DFT results

Compound & Symmetry & System & Functional & Remark & Electron effective mass [electron masses] & measured \\
\hline
Ba3InO4F & I4/mcm & - & PBEsol & - & 0.43 & - \\
ICl$_3$ (iodine(III) chloride) & P$\bar{1}$ & under an applied pressure of 1.5 GPa & r2SCAN+rVV10 & doubtful & 0.57 & - \\
AuFeIBr$_3$ & P1 & - & rev-vdW-DF2 & - & 2.84 & - \\
Ne & Im-3m & - & LDA & - & 0.72 & Ne (solid, Fm-3m): electron mass = 0.5 m_e (from Wannier series of Xe impurity, impurity exciton spectra) \\
C6H18Si2Se & C2/c & - & PBEsol+D3(BJ) & - & 0.52 & - \\
C18H14N2S4 & P21/c & +1% biaxial strain in the (100) plane & HSE06+D3(BJ) & doubtful & 3.09 & - \\
gamma-gallium(II) selenide & R3m & +0.5% uniaxial strain parallel to [11$\bar{2}$0] & rev-vdW-DF2 & - & 0.09 & unstrained GaSe (phase not stated): electron mass = 0.17 m_e (in the basal plane, direct-gap conduction band minimum) \\
ordered Mg$_{0.4}$Zn$_{0.6}$S$_{0.2}$Se$_{0.8}$ & R3m & - & PBEsol & - & 0.14 & - \\
cesium scandium sulfide (CsScS$_2$) & P6$_3$/mmc & under an applied pressure of 1 GPa & r²SCAN & - & 0.56 & - \\
lead indium oxide (Pb$_3$In$_2$O$_6$) & I4/mmm & - & r²SCAN & - & 0.48 & - \\
barium tungsten oxide (Ba$_2$WO$_5$) & Pnma & applied [001]–[100] shear of +1.5% & r²SCAN & doubtful & 1.29 & - \\
AlSnTe3 & P-31m & on the lattice of AlGeTe3 & rMS-RPBEl & doubtful & 0.37 & - \\
UCs2Se4 & I4/mmm, tetragonal & - & PBEsol & - & 0.59 & - \\
Cs$_5$AuO$_2$Te & P4/mmm & ε = +1.5% along [001], all other strain components zero & PBEsol & - & 0.55 & - \\
monoclinic fergusonite lutetium orthoniobate & - & fixed DyNbO$_4$ cell & PBEsol & doubtful & 1.59 & - \\
Be-Co-Ir-Al compound Be$_8$CoIrAl$_2$ & P$\bar{4}$m2 & -0.5% uniaxial strain parallel to [100] & LAK & - & 0.39 & - \\